DFT results

KAs(001) (P2<sub>1</sub>2<sub>1</sub>2<sub>1</sub>)/MgF<sub>2</sub>(100) (P4<sub>2</sub>/mnm) by r²SCAN+rVV10 => work of separation (WoS) 0.289 J/m², shortest distance across the interface 2.45 Å, potential step due to the interface dipole -1.36 eV